Within r²SCAN+D3(BJ)-ATM, a substitutional sulfur impurity at the nitrogen site (next to 1 Al, 1 Ge and 2 Mg) in Al2MgGeN4 (Pm) (substituted fraction x = 1/16) is found to have a total spin moment per cell of 1 Bohr magnetons and a largest single-site spin moment (m_max) of 0.144 Bohr magnetons.

Cd6Zn2S2AsSe5 (P3m1) (far pair) was studied in PBEsol (remark: doubtful), where its total spin moment per cell equals 0.179 Bohr magnetons, its largest single-site spin moment (m_max) equals 0.027 Bohr magnetons and its energy change ΔE on forming the pair from isolated defects equals 0.033 eV.

A neutral cadmium monovacancy in cubic perovskite CdCsCl3 (supercell of 40 atoms) was studied in r²SCAN+rVV10 (remark: doubtful: the moment doesn't fit the electron count, so bands are partly filled on this k-mesh), where its total spin moment per cell equals 0.606 Bohr magnetons and its largest single-site spin moment (m_max) equals 0.032 Bohr magnetons.

A neutral Ba vacancy (next to 5 F and 4 O) in Ba2CrO3F (P4/nmm) (28-atom cell) was studied in PBEsol, where its total spin moment per cell equals 10 Bohr magnetons and its largest single-site spin moment (m_max) equals 2.225 Bohr magnetons.

Within LDA, a substitutional nitrogen impurity at the oxygen site (4-fold site) in FeRbS2O8 (P-3) (substituted fraction x = 1/24) (remark: not the ground state) is found to have a total spin moment per cell of 16 Bohr magnetons and a largest single-site spin moment (m_max) of 4.129 Bohr magnetons.

Within LDA, a substitutional thallium impurity at the zinc site in AlGaZnS4 (I-4) (substituted fraction x = 1/5) is found to have a total spin moment per cell of 0.947 Bohr magnetons and a largest single-site spin moment (m_max) of 0.158 Bohr magnetons.

A neutral tantalum monovacancy in TaFeMg2O6 (R3) (supercell of 40 atoms) was studied in r²SCAN+rVV10 (remark: not the ground state), where its total spin moment per cell equals 15 Bohr magnetons and its largest single-site spin moment (m_max) equals 4.002 Bohr magnetons.

A substitutional calcium impurity at the titanium site in tetragonal TiSrO3 (substituted fraction x = 1/8) was studied in r²SCAN, where its total spin moment per cell equals 1.951 Bohr magnetons and its largest single-site spin moment (m_max) equals 0.183 Bohr magnetons.

A substitutional iron impurity at the titanium site in ordered inverse spinel TiZn2O4 (substituted fraction x = 1/4) was studied in WC, where its total spin moment per cell equals 2 Bohr magnetons and its largest single-site spin moment (m_max) equals 1.791 Bohr magnetons.

Neutral antisite copper on the sulfur sublattice in Cu3CsS2 (P-3m1) (supercell of 36 atoms) was studied in r²SCAN, where its total spin moment per cell equals 1 Bohr magnetons and its largest single-site spin moment (m_max) equals 0.147 Bohr magnetons.

Within r²SCAN+SOC, a substitutional erbium impurity at the tin site in SnTi2 (P63/mmc) (x_Er = 25%) is found to have a total spin moment per cell of 2.907 Bohr magnetons, a largest single-site spin moment (m_max) of 2.816 Bohr magnetons and a magnitude of the largest atomic orbital magnetic moment of 0.782 Bohr magnetons.

Within AM05, a substitutional copper impurity at the manganese site in betaII-MnLi2SiO4 (substituted fraction x = 1/4) (remark: doubtful: the moment doesn't fit the electron count, so bands are partly filled on this k-mesh) is found to have a total spin moment per cell of 14.7 Bohr magnetons and a largest single-site spin moment (m_max) of 3.828 Bohr magnetons.

A substitutional titanium impurity at the copper site in chalcopyrite InCuS2 (x_Ti = 25%) was studied in rMS-RPBEl (remark: doubtful: the moment doesn't fit the electron count, so bands are partly filled on this k-mesh), where its total spin moment per cell equals 2.293 Bohr magnetons and its largest single-site spin moment (m_max) equals 1.456 Bohr magnetons.

A neutral neptunium monovacancy in NpBaP2O8 (C2/c) (supercell of 48 atoms) was studied in r²SCAN, where its total spin moment per cell equals 5 Bohr magnetons and its largest single-site spin moment (m_max) equals 2.205 Bohr magnetons.

A substitutional gallium impurity at the germanium site in HfSnGe2O7 (C2) (x_Ga = 25%) was studied in PBEsol (remark: doubtful), where its total spin moment per cell equals 0.315 Bohr magnetons and its largest single-site spin moment (m_max) equals 0.066 Bohr magnetons.

A neutral fluorine monovacancy (site 1 of 2) in RbH4VO2F4 (C2/c) (supercell of 24 atoms) was studied in r²SCAN+D3(BJ), where its total spin moment per cell equals 5 Bohr magnetons and its largest single-site spin moment (m_max) equals 2.219 Bohr magnetons.

A substitutional nickel impurity at the silicon site in Ba3SiO5 (I4/mcm) (substituted fraction x = 1/4) was studied in r²SCAN+rVV10, where its total spin moment per cell equals 4 Bohr magnetons and its largest single-site spin moment (m_max) equals 1.977 Bohr magnetons.

Within HISS, neutral carbon at an interstitial site in Mo2NbVO10 (P4mm) (supercell of 28 atoms) is found to have a total spin moment per cell of 2 Bohr magnetons and a largest single-site spin moment (m_max) of 0.774 Bohr magnetons.

Within r²SCAN+D3(BJ), a substitutional arsenic impurity at the oxygen site in YLaO3 (P-6m2) (substituted fraction x = 1/18) is found to have a total spin moment per cell of 1 Bohr magnetons and a largest single-site spin moment (m_max) of 0.506 Bohr magnetons.

Within PBEsol+D3, a neutral sodium self-interstitial in LaSrNaBr6 (P3) (supercell of 27 atoms) is found to have a total spin moment per cell of 1 Bohr magnetons and a largest single-site spin moment (m_max) of 0.335 Bohr magnetons.

A substitutional aluminum impurity at the magnesium site in spinel VMg2O4 (substituted fraction x = 1/8) was studied in HSE06, where its total spin moment per cell equals 5 Bohr magnetons and its largest single-site spin moment (m_max) equals 1.225 Bohr magnetons.

A neutral B interstitial in Sr5Cu2O8 (I4/mmm) (45-atom cell) was studied in AM05 (remark: doubtful), where its total spin moment per cell equals 0.288 Bohr magnetons and its largest single-site spin moment (m_max) equals 0.120 Bohr magnetons.

Within r²SCAN+rVV10, Al2CuO4 spinel is found to have a total spin moment per cell of 8 Bohr magnetons and a largest single-site spin moment (m_max) of 0.673 Bohr magnetons.

Bi substituting for Zn (site 1 of 3) in MgCdZn6S8 (P-42m) (1 in 12) was studied in HSE06, where its total spin moment per cell equals 1 Bohr magnetons and its largest single-site spin moment (m_max) equals 0.285 Bohr magnetons.

Within EV93, a substitutional palladium impurity at the rhodium site in RhSmSr3O6 (R-3c) (substituted fraction x = 1/4) is found to have a total spin moment per cell of 21 Bohr magnetons and a largest single-site spin moment (m_max) of 5.088 Bohr magnetons.

Within PBEsol, a neutral oxygen monovacancy (site 1 of 3) in Ruddlesden-Popper Al2Gd2SrO7 (supercell of 48 atoms) is found to have a total spin moment per cell of 56 Bohr magnetons and a largest single-site spin moment (m_max) of 6.792 Bohr magnetons.

Within PBEsol+D3, a substitutional lead impurity at the gallium site (site 2 of 2) in Ga4CaO7 (C2/c) (substituted fraction x = 1/8) is found to have a total spin moment per cell of 0.944 Bohr magnetons and a largest single-site spin moment (m_max) of 0.209 Bohr magnetons.

Within r²SCAN, a substitutional arsenic impurity at the aluminum site in τ-AlMn (P4/mmm) (substituted fraction x = 1/16) (remark: doubtful) is found to have a total spin moment per cell of 42.74 Bohr magnetons.

A substitutional bismuth impurity at the tin site in SnAgScS4 (Imma) (substituted fraction x = 1/4) was studied in PBEsol (remark: doubtful), where its total spin moment per cell equals 0.178 Bohr magnetons and its largest single-site spin moment (m_max) equals 0.019 Bohr magnetons.

Within PBEsol, a substitutional dysprosium impurity at the gadolinium site in AlGdO3 perovskite (Pnma) (x_Dy = 25%) is found to have a total spin moment per cell of 26 Bohr magnetons and a largest single-site spin moment (m_max) of 6.791 Bohr magnetons.

A substitutional cobalt impurity at the iron site in FeNaO2 (Pc) (substituted fraction x = 1/8) was studied in optB88-vdW, where its total spin moment per cell equals 1 Bohr magnetons and its largest single-site spin moment (m_max) equals 3.575 Bohr magnetons.

Within PBEsol, a substitutional molybdenum impurity at the vanadium site in VCaNaO4 (Cmcm) (substituted fraction x = 1/4) is found to have a total spin moment per cell of 0.980 Bohr magnetons and a largest single-site spin moment (m_max) of 0.371 Bohr magnetons.